DFT results

PBE predicts that ordered PbS₀.₂Te₀.₈ (space group No. 139) (pressurized to 1.5 GPa) has a hole effective mass (harmonic mean over directions) of 0.128 m₀.
r²SCAN gives Ag₂Cu₃Al₃ (space group No. 12) (pressurized to 6 GPa) a DOS near EF (about ±0.2 eV) of 0.211 states/eV per atom.